Relaxed structures from a DFT study of Ru(chd)(CO)3 adsorbed on Al-terminated RuAl(100) precovered with 1.9 CH3CH(CH2)CH3 per nm²

They can include metastable forms and reference structures, such as a clean host or a free molecule. Learned potentials proposed many of the starting structures, and made any amorphous part.

A slab (Al72C21H35O3Ru55), relaxed in rev-vdW-DF2 with the first 72 atoms held:
186
Lattice="12.6974 0 0 0 12.6974 0 0 0 30" pbc="T T F"
Al 0 0 6
Al 4.233 0 6
Al 8.465 0 6
Al 2.116 2.116 6
Al 6.349 2.116 6
Al 10.581 2.116 6
Al 0 4.233 6
Al 4.233 4.233 6
Al 8.465 4.233 6
Al 2.116 6.349 6
Al 6.349 6.349 6
Al 10.581 6.349 6
Al 0 8.465 6
Al 4.233 8.465 6
Al 8.465 8.465 6
Al 2.116 10.581 6
Al 6.349 10.581 6
Al 10.581 10.581 6
Ru 2.116 0 7.496
Ru 6.349 0 7.496
Ru 10.581 0 7.496
Ru 0 2.116 7.496
Ru 4.233 2.116 7.496
Ru 8.465 2.116 7.496
Ru 2.116 4.233 7.496
Ru 6.349 4.233 7.496
Ru 10.581 4.233 7.496
Ru 0 6.349 7.496
Ru 4.233 6.349 7.496
Ru 8.465 6.349 7.496
Ru 2.116 8.465 7.496
Ru 6.349 8.465 7.496
Ru 10.581 8.465 7.496
Ru 0 10.581 7.496
Ru 4.233 10.581 7.496
Ru 8.465 10.581 7.496
Al 0 0 8.993
Al 4.233 0 8.993
Al 8.465 0 8.993
Al 2.116 2.116 8.993
Al 6.349 2.116 8.993
Al 10.581 2.116 8.993
Al 0 4.233 8.993
Al 4.233 4.233 8.993
Al 8.465 4.233 8.993
Al 2.116 6.349 8.993
Al 6.349 6.349 8.993
Al 10.581 6.349 8.993
Al 0 8.465 8.993
Al 4.233 8.465 8.993
Al 8.465 8.465 8.993
Al 2.116 10.581 8.993
Al 6.349 10.581 8.993
Al 10.581 10.581 8.993
Ru 2.116 0 10.489
Ru 6.349 0 10.489
Ru 10.581 0 10.489
Ru 0 2.116 10.489
Ru 4.233 2.116 10.489
Ru 8.465 2.116 10.489
Ru 2.116 4.233 10.489
Ru 6.349 4.233 10.489
Ru 10.581 4.233 10.489
Ru 0 6.349 10.489
Ru 4.233 6.349 10.489
Ru 8.465 6.349 10.489
Ru 2.116 8.465 10.489
Ru 6.349 8.465 10.489
Ru 10.581 8.465 10.489
Ru 0 10.581 10.489
Ru 4.233 10.581 10.489
Ru 8.465 10.581 10.489
Al 6.345 10.571 11.947
Al 0.003 0.008 11.992
Al 8.491 -0.001 11.966
Al 2.097 2.115 11.967
Al 6.349 2.122 11.956
Al 10.582 2.113 11.979
Al 4.232 4.242 11.952
Al 8.467 4.237 11.954
Al 12.696 4.227 11.966
Al 6.347 6.34 11.968
Al 10.589 6.345 11.984
Al 2.109 6.35 11.981
Al 0 8.467 11.962
Al 4.233 8.47 11.963
Al 8.467 8.467 11.958
Al 2.119 10.581 11.964
Al 10.582 10.582 11.964
Al 4.217 12.69 11.967
Ru 6.353 0.004 13.449
Ru 4.231 2.102 13.471
Ru 8.449 2.104 13.498
Ru 12.681 2.087 13.546
Ru 6.344 4.204 13.522
Ru 10.582 4.247 13.522
Ru 2.115 4.261 13.513
Ru -0.001 6.349 13.545
Ru 4.209 6.349 13.54
Ru 8.487 6.353 13.529
Ru 2.123 8.44 13.517
Ru 10.579 8.435 13.524
Ru 6.351 8.46 13.514
Ru 0.003 10.616 13.511
Ru 4.238 10.608 13.545
Ru 8.466 10.595 13.519
Ru 2.119 0.001 13.554
Ru 10.593 0.01 13.568
Al 8.464 4.221 14.739
Al 0.004 8.486 14.745
Al 6.356 10.597 14.745
Al 2.128 2.137 14.77
Al 0 4.214 14.76
Al 4.227 4.205 14.753
Al 6.349 6.337 14.755
Al 4.235 8.477 14.786
Al 8.467 8.469 14.782
Al 2.116 10.565 14.762
Al 10.59 10.572 14.758
Al 4.253 0.042 14.918
Al 8.434 0.025 14.857
Al 6.336 2.082 14.901
Al 10.557 2.141 14.861
Al 0.012 0.019 15.079
Al 10.601 6.336 15.065
Al 2.098 6.357 15.062
C 6.052 0.975 16.615
O 4.961 0.291 16.693
H 1.871 1.465 16.833
H 3.784 7.989 16.82
O 10.182 2.03 16.861
H 9.079 8.041 16.996
H 6.191 10.642 17.004
C 0.223 0.052 17.103
C 10.38 6.294 17.082
C 2.297 6.404 17.088
C 9.151 1.505 17.211
H 9.751 5.402 17.279
H 11.444 8.832 17.303
H 8.717 10.909 17.262
H 12.548 2.81 17.443
H 2.725 5.422 17.367
H 0.57 11.734 17.379
H 1.292 6.434 17.549
H 1.601 9.046 17.453
H 11.928 0.168 17.578
H 11.352 6.076 17.567
C 1.194 1.099 17.67
C 3.161 7.533 17.659
C 9.749 7.522 17.748
Ru 7.616 0.842 18.018
C 6.665 10.595 18.016
C 7.991 11.314 17.976
C 0.493 2.346 18.207
H 4.845 6.273 18.24
C 10.808 8.544 18.16
C 2.324 8.687 18.207
H 6.806 9.514 18.21
H 2.704 12.354 18.287
H 1.222 3.1 18.547
H 2.951 9.54 18.514
C 7.132 2.604 18.567
H 8.026 6.493 18.612
H 10.358 9.462 18.57
H 4.724 11.405 18.564
C 2.158 0.516 18.705
C 4.199 7.053 18.675
O 6.81 3.663 18.905
C 8.838 7.167 18.927
H 11.47 8.113 18.929
H 2.901 1.26 19.036
H 4.842 7.879 19.022
C 5.707 11.242 19.023
H 12.542 2.082 19.059
H 1.744 8.353 19.083
C 8.547 11.898 19.171
H 8.387 8.066 19.38
H 9.62 11.907 19.375
C 6.263 12.562 19.52
H 1.596 0.166 19.587
H 3.697 6.615 19.553
H 9.416 6.646 19.708
H 5.55 10.566 19.885
H 5.55 0.504 20.049
C 7.624 12.59 19.995
H 7.952 0.458 20.869

A slab (Al72C21H35O3Ru55), relaxed in rev-vdW-DF2 with the first 72 atoms held:
186
Lattice="12.6974 0 0 0 12.6974 0 0 0 30" pbc="T T F"
Al 0 0 6
Al 4.233 0 6
Al 8.465 0 6
Al 2.116 2.116 6
Al 6.349 2.116 6
Al 10.581 2.116 6
Al 0 4.233 6
Al 4.233 4.233 6
Al 8.465 4.233 6
Al 2.116 6.349 6
Al 6.349 6.349 6
Al 10.581 6.349 6
Al 0 8.465 6
Al 4.233 8.465 6
Al 8.465 8.465 6
Al 2.116 10.581 6
Al 6.349 10.581 6
Al 10.581 10.581 6
Ru 2.116 0 7.496
Ru 6.349 0 7.496
Ru 10.581 0 7.496
Ru 0 2.116 7.496
Ru 4.233 2.116 7.496
Ru 8.465 2.116 7.496
Ru 2.116 4.233 7.496
Ru 6.349 4.233 7.496
Ru 10.581 4.233 7.496
Ru 0 6.349 7.496
Ru 4.233 6.349 7.496
Ru 8.465 6.349 7.496
Ru 2.116 8.465 7.496
Ru 6.349 8.465 7.496
Ru 10.581 8.465 7.496
Ru 0 10.581 7.496
Ru 4.233 10.581 7.496
Ru 8.465 10.581 7.496
Al 0 0 8.993
Al 4.233 0 8.993
Al 8.465 0 8.993
Al 2.116 2.116 8.993
Al 6.349 2.116 8.993
Al 10.581 2.116 8.993
Al 0 4.233 8.993
Al 4.233 4.233 8.993
Al 8.465 4.233 8.993
Al 2.116 6.349 8.993
Al 6.349 6.349 8.993
Al 10.581 6.349 8.993
Al 0 8.465 8.993
Al 4.233 8.465 8.993
Al 8.465 8.465 8.993
Al 2.116 10.581 8.993
Al 6.349 10.581 8.993
Al 10.581 10.581 8.993
Ru 2.116 0 10.489
Ru 6.349 0 10.489
Ru 10.581 0 10.489
Ru 0 2.116 10.489
Ru 4.233 2.116 10.489
Ru 8.465 2.116 10.489
Ru 2.116 4.233 10.489
Ru 6.349 4.233 10.489
Ru 10.581 4.233 10.489
Ru 0 6.349 10.489
Ru 4.233 6.349 10.489
Ru 8.465 6.349 10.489
Ru 2.116 8.465 10.489
Ru 6.349 8.465 10.489
Ru 10.581 8.465 10.489
Ru 0 10.581 10.489
Ru 4.233 10.581 10.489
Ru 8.465 10.581 10.489
Al 2.12 2.124 11.975
Al 6.344 2.134 11.966
Al 10.582 2.109 11.96
Al 0.002 4.235 11.959
Al 4.24 4.232 11.97
Al 8.459 4.225 11.973
Al 2.118 6.344 11.976
Al 6.347 6.336 11.967
Al 10.591 6.364 11.966
Al 4.215 8.464 11.959
Al 8.475 8.464 11.973
Al 12.692 8.463 11.969
Al 2.112 10.583 11.967
Al 6.36 10.592 11.952
Al 10.575 10.573 11.976
Al 0 12.695 11.953
Al 4.226 12.692 11.955
Al 8.466 12.693 11.963
Ru 6.341 8.463 13.44
Ru 2.112 0.025 13.526
Ru 6.346 0.008 13.495
Ru 0.03 2.11 13.508
Ru 4.204 2.119 13.526
Ru 8.464 2.141 13.536
Ru 2.12 4.22 13.55
Ru 10.555 4.235 13.505
Ru 8.462 6.334 13.491
Ru 0.014 6.351 13.527
Ru 4.24 6.36 13.507
Ru 2.137 8.456 13.547
Ru 4.232 10.559 13.537
Ru 12.666 10.584 13.512
Ru 10.579 12.666 13.511
Ru 6.387 4.262 13.558
Ru 10.55 8.493 13.564
Ru 8.495 10.548 13.567
Al 10.604 2.098 14.737
Al 12.674 4.228 14.744
Al 6.37 10.572 14.733
Al 8.463 0.003 14.751
Al 12.692 0.002 14.776
Al 6.33 2.13 14.76
Al 4.257 4.248 14.769
Al 10.567 6.36 14.771
Al 12.693 8.47 14.755
Al 2.086 10.593 14.752
Al 4.231 12.694 14.751
Al 2.13 6.327 14.87
Al 6.353 6.384 14.903
Al 4.286 8.433 14.893
Al 8.418 8.404 14.924
Al 2.114 2.123 15.071
Al 8.491 4.258 15.07
Al 10.585 10.583 15.081
C 6.581 7.537 16.605
O 7.685 8.197 16.696
H 12.246 12.278 16.826
H 10.237 5.846 16.895
O 2.4 6.562 16.876
H 6.627 10.593 17.015
C 1.959 2.199 17.085
C 8.579 4.437 17.09
C 10.663 10.789 17.104
H 11.165 3.504 17.192
C 3.428 7.119 17.197
H 4.085 10.466 17.184
H 4.557 1.295 17.266
H 1.037 2.789 17.267
H 3.59 3.621 17.291
H 7.666 4.995 17.363
H 0.61 10.091 17.449
H 9.686 11.225 17.389
H 1.734 1.189 17.485
H 8.468 3.441 17.562
H 10.687 9.787 17.573
C 9.803 5.147 17.679
C 11.798 11.653 17.666
C 3.11 2.809 17.897
C 4.757 10.018 17.924
C 10.919 4.168 18.04
Ru 4.98 7.771 17.981
C 6.127 10.649 18.013
C 4.193 1.771 18.196
C 0.261 10.817 18.204
H 6.043 11.733 18.226
H 10.539 0.632 18.259
H 11.842 4.687 18.344
H 1.116 11.449 18.496
H 8.735 6.82 18.581
H 7.993 9.693 18.597
H 5.061 2.217 18.706
C 5.389 6.036 18.654
C 11.327 12.69 18.688
H 3.787 0.971 18.839
H 10.598 3.522 18.874
C 9.472 6.056 18.867
H 12.153 0.643 19.02
H 1.908 4.277 18.974
C 7.015 9.931 19.037
C 4.124 9.476 19.098
H 12.632 10.244 19.088
C 2.613 3.459 19.194
O 5.671 5.03 19.151
H 10.372 6.568 19.246
H 3.047 9.538 19.266
C 6.348 8.662 19.526
H 10.903 12.184 19.571
H 9.046 5.457 19.688
H 2.078 2.712 19.804
H 3.438 3.866 19.796
H 7.208 10.593 19.902
C 4.971 8.728 19.953
H 6.994 7.977 20.083
H 4.58 8.189 20.817

A slab (Al72C21H35O3Ru55), relaxed in rev-vdW-DF2 with the first 72 atoms held:
186
Lattice="12.6974 0 0 0 12.6974 0 0 0 30" pbc="T T F"
Al 0 0 6
Al 4.233 0 6
Al 8.465 0 6
Al 2.116 2.116 6
Al 6.349 2.116 6
Al 10.581 2.116 6
Al 0 4.233 6
Al 4.233 4.233 6
Al 8.465 4.233 6
Al 2.116 6.349 6
Al 6.349 6.349 6
Al 10.581 6.349 6
Al 0 8.465 6
Al 4.233 8.465 6
Al 8.465 8.465 6
Al 2.116 10.581 6
Al 6.349 10.581 6
Al 10.581 10.581 6
Ru 2.116 0 7.496
Ru 6.349 0 7.496
Ru 10.581 0 7.496
Ru 0 2.116 7.496
Ru 4.233 2.116 7.496
Ru 8.465 2.116 7.496
Ru 2.116 4.233 7.496
Ru 6.349 4.233 7.496
Ru 10.581 4.233 7.496
Ru 0 6.349 7.496
Ru 4.233 6.349 7.496
Ru 8.465 6.349 7.496
Ru 2.116 8.465 7.496
Ru 6.349 8.465 7.496
Ru 10.581 8.465 7.496
Ru 0 10.581 7.496
Ru 4.233 10.581 7.496
Ru 8.465 10.581 7.496
Al 0 0 8.993
Al 4.233 0 8.993
Al 8.465 0 8.993
Al 2.116 2.116 8.993
Al 6.349 2.116 8.993
Al 10.581 2.116 8.993
Al 0 4.233 8.993
Al 4.233 4.233 8.993
Al 8.465 4.233 8.993
Al 2.116 6.349 8.993
Al 6.349 6.349 8.993
Al 10.581 6.349 8.993
Al 0 8.465 8.993
Al 4.233 8.465 8.993
Al 8.465 8.465 8.993
Al 2.116 10.581 8.993
Al 6.349 10.581 8.993
Al 10.581 10.581 8.993
Ru 2.116 0 10.489
Ru 6.349 0 10.489
Ru 10.581 0 10.489
Ru 0 2.116 10.489
Ru 4.233 2.116 10.489
Ru 8.465 2.116 10.489
Ru 2.116 4.233 10.489
Ru 6.349 4.233 10.489
Ru 10.581 4.233 10.489
Ru 0 6.349 10.489
Ru 4.233 6.349 10.489
Ru 8.465 6.349 10.489
Ru 2.116 8.465 10.489
Ru 6.349 8.465 10.489
Ru 10.581 8.465 10.489
Ru 0 10.581 10.489
Ru 4.233 10.581 10.489
Ru 8.465 10.581 10.489
Al 6.347 10.57 11.948
Al 0.005 0.009 11.969
Al 8.483 0.001 11.96
Al 2.098 2.113 11.984
Al 6.342 2.122 11.964
Al 10.588 2.115 11.982
Al -0.001 4.231 11.962
Al 4.23 4.238 11.954
Al 8.469 4.236 11.954
Al 2.112 6.345 11.988
Al 6.349 6.343 11.965
Al 10.587 6.347 11.983
Al 0.001 8.458 11.955
Al 4.232 8.471 11.964
Al 8.468 8.47 11.961
Al 2.123 10.588 11.966
Al 10.577 10.579 11.961
Al 4.221 12.692 11.965
Ru 6.357 0.006 13.444
Ru 0.013 2.116 13.541
Ru 4.2 2.099 13.485
Ru 8.454 2.103 13.507
Ru 2.113 4.231 13.513
Ru 6.347 4.207 13.511
Ru 10.581 4.247 13.522
Ru 0.001 6.347 13.53
Ru 4.209 6.351 13.534
Ru 8.49 6.353 13.532
Ru 2.122 8.444 13.525
Ru 10.58 8.438 13.532
Ru 6.351 8.461 13.514
Ru 0.003 10.584 13.492
Ru 4.237 10.608 13.544
Ru 8.466 10.602 13.534
Ru 2.145 0.03 13.572
Ru 10.56 0.008 13.554
Al 4.226 4.204 14.74
Al 8.463 4.218 14.743
Al 6.351 6.336 14.748
Al 6.352 10.595 14.745
Al 0.004 0.002 14.764
Al 0.002 4.232 14.765
Al 0.006 8.463 14.751
Al 4.234 8.476 14.788
Al 8.466 8.47 14.785
Al 2.117 10.579 14.766
Al 10.591 10.571 14.759
Al 4.275 0.042 14.921
Al 8.41 0.036 14.893
Al 6.316 2.091 14.89
Al 10.584 2.143 14.856
Al 2.107 6.329 15.05
Al 2.124 2.135 15.082
Al 10.603 6.335 15.063
C 6.088 0.955 16.597
O 5.005 0.263 16.684
H 3.75 7.999 16.837
O 10.263 1.962 16.854
H 9.106 8.044 17.001
H 0.206 0.373 17.124
C 2.222 2.299 17.101
C 10.394 6.287 17.083
C 2.14 6.534 17.073
H 6.104 10.629 17.063
C 9.236 1.418 17.192
H 2.745 3.263 17.272
H 9.757 5.402 17.279
H 1.17 6.998 17.336
H 11.475 8.819 17.3
H 8.637 10.798 17.308
H 0.143 2.87 17.385
H 4.77 5.773 17.408
H 2.91 1.529 17.502
H 2.128 5.533 17.542
H 11.366 6.06 17.564
C 3.288 7.359 17.661
C 9.774 7.52 17.751
C 0.925 2.288 17.925
Ru 7.674 0.798 17.986
C 7.934 11.256 18.013
C 0.398 0.865 18.102
C 6.573 10.603 18.076
C 4.427 6.483 18.18
C 10.842 8.534 18.16
H 2.067 9.051 18.296
H 6.667 9.526 18.316
C 7.25 2.591 18.482
H 5.294 7.084 18.5
H 1.142 0.24 18.624
H 8.051 6.5 18.622
H 10.399 9.454 18.573
H 4.671 11.525 18.598
H 12.149 0.838 18.665
C 2.83 8.372 18.712
O 6.959 3.668 18.794
C 8.864 7.174 18.933
H 11.505 8.097 18.925
H 4.086 5.887 19.042
H 3.669 8.984 19.083
C 5.649 11.331 19.06
H 1.434 3.989 19.197
C 8.518 11.848 19.189
C 1.101 2.945 19.3
H 8.416 8.076 19.381
H 9.589 11.812 19.396
C 6.271 12.637 19.516
H 2.379 7.848 19.57
H 9.442 6.656 19.716
H 1.863 2.406 19.887
H 0.16 2.943 19.875
H 5.464 10.695 19.947
H 5.591 0.633 20.02
C 7.632 12.613 19.989
H 7.987 0.492 20.845

A slab (Al72C21H35O3Ru55), relaxed in rev-vdW-DF2 with the first 72 atoms held:
186
Lattice="12.6974 0 0 0 12.6974 0 0 0 30" pbc="T T F"
Al 0 0 6
Al 4.233 0 6
Al 8.465 0 6
Al 2.116 2.116 6
Al 6.349 2.116 6
Al 10.581 2.116 6
Al 0 4.233 6
Al 4.233 4.233 6
Al 8.465 4.233 6
Al 2.116 6.349 6
Al 6.349 6.349 6
Al 10.581 6.349 6
Al 0 8.465 6
Al 4.233 8.465 6
Al 8.465 8.465 6
Al 2.116 10.581 6
Al 6.349 10.581 6
Al 10.581 10.581 6
Ru 2.116 0 7.496
Ru 6.349 0 7.496
Ru 10.581 0 7.496
Ru 0 2.116 7.496
Ru 4.233 2.116 7.496
Ru 8.465 2.116 7.496
Ru 2.116 4.233 7.496
Ru 6.349 4.233 7.496
Ru 10.581 4.233 7.496
Ru 0 6.349 7.496
Ru 4.233 6.349 7.496
Ru 8.465 6.349 7.496
Ru 2.116 8.465 7.496
Ru 6.349 8.465 7.496
Ru 10.581 8.465 7.496
Ru 0 10.581 7.496
Ru 4.233 10.581 7.496
Ru 8.465 10.581 7.496
Al 0 0 8.993
Al 4.233 0 8.993
Al 8.465 0 8.993
Al 2.116 2.116 8.993
Al 6.349 2.116 8.993
Al 10.581 2.116 8.993
Al 0 4.233 8.993
Al 4.233 4.233 8.993
Al 8.465 4.233 8.993
Al 2.116 6.349 8.993
Al 6.349 6.349 8.993
Al 10.581 6.349 8.993
Al 0 8.465 8.993
Al 4.233 8.465 8.993
Al 8.465 8.465 8.993
Al 2.116 10.581 8.993
Al 6.349 10.581 8.993
Al 10.581 10.581 8.993
Ru 2.116 0 10.489
Ru 6.349 0 10.489
Ru 10.581 0 10.489
Ru 0 2.116 10.489
Ru 4.233 2.116 10.489
Ru 8.465 2.116 10.489
Ru 2.116 4.233 10.489
Ru 6.349 4.233 10.489
Ru 10.581 4.233 10.489
Ru 0 6.349 10.489
Ru 4.233 6.349 10.489
Ru 8.465 6.349 10.489
Ru 2.116 8.465 10.489
Ru 6.349 8.465 10.489
Ru 10.581 8.465 10.489
Ru 0 10.581 10.489
Ru 4.233 10.581 10.489
Ru 8.465 10.581 10.489
Al 0.001 0 11.957
Al 2.119 2.122 11.974
Al 6.346 2.13 11.966
Al 10.584 2.106 11.964
Al -0.001 4.232 11.958
Al 4.241 4.23 11.964
Al 8.461 4.222 11.972
Al 2.116 6.346 11.971
Al 6.348 6.336 11.964
Al 10.591 6.361 11.963
Al 4.216 8.468 11.958
Al 8.473 8.466 11.972
Al 12.692 8.466 11.966
Al 2.112 10.588 11.97
Al 6.359 10.593 11.954
Al 10.574 10.574 11.977
Al 4.226 12.689 11.957
Al 8.468 12.693 11.966
Ru 6.34 8.462 13.439
Ru 2.114 0.033 13.537
Ru 6.347 0.006 13.498
Ru 0.033 2.112 13.52
Ru 4.206 2.116 13.522
Ru 8.465 2.139 13.542
Ru 2.12 4.221 13.538
Ru 10.553 4.233 13.506
Ru 8.464 6.333 13.484
Ru 0.011 6.351 13.521
Ru 4.237 6.362 13.497
Ru 2.136 8.459 13.541
Ru 4.232 10.559 13.545
Ru 12.664 10.585 13.518
Ru 10.582 12.662 13.52
Ru 6.389 4.258 13.55
Ru 10.549 8.489 13.554
Ru 8.495 10.548 13.572
Al 10.604 2.097 14.742
Al 12.674 4.234 14.743
Al 4.258 4.252 14.747
Al 12.692 8.467 14.75
Al 6.37 10.568 14.739
Al 4.237 -0.001 14.758
Al 8.463 0 14.757
Al 12.695 0.001 14.78
Al 6.328 2.13 14.764
Al 10.568 6.361 14.767
Al 2.083 10.59 14.755
Al 2.123 6.328 14.858
Al 6.353 6.378 14.891
Al 4.281 8.427 14.893
Al 8.418 8.396 14.923
Al 2.123 2.139 15.085
Al 8.489 4.259 15.069
Al 10.58 10.559 15.097
C 6.591 7.497 16.612
O 7.692 8.159 16.7
O 2.369 6.58 16.847
H 10.205 5.875 16.924
C 2.066 2.353 17.098
C 8.559 4.446 17.088
H 12.401 8.575 17.058
C 10.545 10.642 17.119
H 11.16 3.535 17.172
C 3.404 7.133 17.158
H 4.266 10.451 17.243
H 6.806 10.504 17.19
H 2.803 12.373 17.161
H 1.456 3.267 17.256
H 10.07 11.619 17.348
H 7.645 5.006 17.356
H 12.653 11.082 17.395
H 0.601 0.811 17.512
H 3.08 2.628 17.458
H 9.829 9.88 17.488
H 8.443 3.451 17.562
C 9.778 5.153 17.691
C 11.848 10.524 17.925
C 1.517 1.233 17.993
C 10.902 4.177 18.033
Ru 4.977 7.697 17.966
C 12.302 9.07 18.048
C 4.883 9.947 17.994
C 2.525 0.094 18.145
C 6.275 10.511 18.168
H 11.818 4.699 18.354
C 5.222 5.887 18.528
H 6.216 11.578 18.459
H 3.449 0.46 18.627
H 8.705 6.8 18.632
H 11.557 8.476 18.605
H 0.579 8.972 18.552
H 8.059 9.412 18.755
H 2.125 11.968 18.759
H 10.583 3.509 18.851
O 5.351 4.81 18.928
C 9.434 6.024 18.903
C 4.175 9.398 19.119
H 3.097 9.511 19.25
C 7.087 9.691 19.181
H 0.331 2.532 19.29
H 10.331 6.517 19.315
C 11.713 11.136 19.325
H 11.443 12.201 19.262
C 1.105 1.755 19.375
C 6.333 8.445 19.596
H 8.994 5.398 19.697
H 1.976 2.205 19.88
H 10.919 10.621 19.891
H 12.649 11.055 19.904
H 0.716 0.951 20.02
C 4.946 8.57 19.973
H 6.917 7.702 20.147
H 7.3 10.297 20.082
H 4.492 8.019 20.798

A slab (Al72C21H35O3Ru55), relaxed in rev-vdW-DF2 with the first 72 atoms held:
186
Lattice="12.6974 0 0 0 12.6974 0 0 0 30" pbc="T T F"
Al 0 0 6
Al 4.233 0 6
Al 8.465 0 6
Al 2.116 2.116 6
Al 6.349 2.116 6
Al 10.581 2.116 6
Al 0 4.233 6
Al 4.233 4.233 6
Al 8.465 4.233 6
Al 2.116 6.349 6
Al 6.349 6.349 6
Al 10.581 6.349 6
Al 0 8.465 6
Al 4.233 8.465 6
Al 8.465 8.465 6
Al 2.116 10.581 6
Al 6.349 10.581 6
Al 10.581 10.581 6
Ru 2.116 0 7.496
Ru 6.349 0 7.496
Ru 10.581 0 7.496
Ru 0 2.116 7.496
Ru 4.233 2.116 7.496
Ru 8.465 2.116 7.496
Ru 2.116 4.233 7.496
Ru 6.349 4.233 7.496
Ru 10.581 4.233 7.496
Ru 0 6.349 7.496
Ru 4.233 6.349 7.496
Ru 8.465 6.349 7.496
Ru 2.116 8.465 7.496
Ru 6.349 8.465 7.496
Ru 10.581 8.465 7.496
Ru 0 10.581 7.496
Ru 4.233 10.581 7.496
Ru 8.465 10.581 7.496
Al 0 0 8.993
Al 4.233 0 8.993
Al 8.465 0 8.993
Al 2.116 2.116 8.993
Al 6.349 2.116 8.993
Al 10.581 2.116 8.993
Al 0 4.233 8.993
Al 4.233 4.233 8.993
Al 8.465 4.233 8.993
Al 2.116 6.349 8.993
Al 6.349 6.349 8.993
Al 10.581 6.349 8.993
Al 0 8.465 8.993
Al 4.233 8.465 8.993
Al 8.465 8.465 8.993
Al 2.116 10.581 8.993
Al 6.349 10.581 8.993
Al 10.581 10.581 8.993
Ru 2.116 0 10.489
Ru 6.349 0 10.489
Ru 10.581 0 10.489
Ru 0 2.116 10.489
Ru 4.233 2.116 10.489
Ru 8.465 2.116 10.489
Ru 2.116 4.233 10.489
Ru 6.349 4.233 10.489
Ru 10.581 4.233 10.489
Ru 0 6.349 10.489
Ru 4.233 6.349 10.489
Ru 8.465 6.349 10.489
Ru 2.116 8.465 10.489
Ru 6.349 8.465 10.489
Ru 10.581 8.465 10.489
Ru 0 10.581 10.489
Ru 4.233 10.581 10.489
Ru 8.465 10.581 10.489
Al -0.001 0.005 11.957
Al 4.236 0.003 11.952
Al 8.461 0.002 11.954
Al 2.122 2.119 11.96
Al 6.349 2.125 11.983
Al 10.576 2.115 11.96
Al 0.003 4.233 11.972
Al 4.23 4.233 11.966
Al 8.464 4.231 11.962
Al 2.119 6.347 11.963
Al 6.346 6.34 11.98
Al 10.582 6.351 11.958
Al 0 8.456 11.962
Al 4.234 8.462 11.953
Al 8.462 8.465 11.953
Al 2.111 10.58 11.95
Al 6.349 10.583 11.96
Al 10.586 10.582 11.953
Ru 6.346 0.024 13.537
Ru 10.582 0.001 13.52
Ru 4.265 2.115 13.527
Ru 8.435 2.115 13.527
Ru 12.695 2.139 13.537
Ru 2.086 4.234 13.526
Ru 6.348 4.236 13.548
Ru 10.61 4.232 13.506
Ru 4.26 6.35 13.527
Ru 8.438 6.354 13.514
Ru 6.349 8.443 13.531
Ru 2.114 8.466 13.52
Ru 10.581 8.467 13.519
Ru 0.001 10.58 13.546
Ru 4.228 10.582 13.511
Ru 8.467 10.58 13.515
Ru 2.116 12.694 13.514
Ru 0.001 6.317 13.556
Al 8.489 4.237 14.747
Al 6.348 10.581 14.747
Al 0 0.025 14.763
Al 4.235 0.003 14.77
Al 8.463 0.003 14.763
Al 2.14 2.119 14.753
Al 10.554 2.126 14.771
Al 4.216 4.233 14.759
Al 2.139 6.343 14.769
Al 10.552 6.339 14.753
Al 12.694 8.438 14.773
Al 4.238 8.463 14.762
Al 8.462 8.464 14.78
Al 2.122 10.584 14.777
Al 10.573 10.584 14.776
Al 6.361 2.13 15.082
Al 12.687 4.206 15.071
Al 6.36 6.342 15.061
H 8.048 8.03 16.781
H 10.824 2.74 16.882
C 6.248 2.228 17.101
C 12.506 4.118 17.093
C 6.539 6.472 17.09
H 7.912 12.695 17.077
H 0.297 1.42 17.189
H 5.907 3.268 17.285
H 5.409 1.587 17.437
H 12.139 5.115 17.407
H 6.941 5.498 17.427
H 5.867 9.13 17.37
H 0.811 4.01 17.546
H 5.524 6.544 17.522
H 8.355 2.441 17.553
C 7.41 7.61 17.63
C 11.592 3.028 17.667
C 12.35 1.751 18.022
C 7.465 1.946 17.997
H 2.797 4.832 17.959
C 7.763 0.449 18.08
C 6.594 8.8 18.132
H 9.084 6.362 18.244
H 11.663 0.928 18.279
H 7.236 9.658 18.387
H 6.912 12.605 18.531
H 10.105 4.341 18.582
H 8.666 0.235 18.674
O 3.134 1.083 18.669
C 8.441 7.153 18.663
H 0.308 1.932 18.886
C 10.77 3.51 18.864
H 5.067 4.355 18.926
C 3.035 5.06 19.003
H 9.086 7.983 18.993
H 6.023 8.521 19.032
H 10.152 2.704 19.288
C 3.022 1.992 19.377
C 7.274 2.505 19.413
H 7.199 3.604 19.398
C 4.33 4.832 19.575
H 0.984 5.549 19.614
H 7.935 6.735 19.55
H 11.444 3.871 19.659
H 6.345 2.109 19.857
C 2.027 5.456 19.922
H 8.106 2.236 20.084
H 5.325 6.667 20.06
Ru 2.825 3.5 20.551
C 4.888 5.805 20.595
H 5.722 5.327 21.133
C 1.211 2.814 21.329
C 2.476 5.578 21.285
H 3.65 7.364 21.501
C 3.795 6.27 21.574
O 0.244 2.441 21.839
C 4.046 2.972 21.928
H 1.696 5.722 22.039
H 4.092 6.069 22.614
O 4.82 2.724 22.747
